Computed values

* Cd<sub>0.875</sub>Zn<sub>0.125</sub>GeP<sub>2</sub> (I-42d), randomly mixed alloy: DFT-r2SCAN mixing energy 4.9 meV per atom, regular solution parameter Ω 0.179 eV per shared site, mass per unit volume 4.52 g/cc, excess volume relative to Vegard's law 0.0 %